* Sr4O3 (space group P-43m): BEEF-vdW mean atomic volume 27.3 Å³ per atom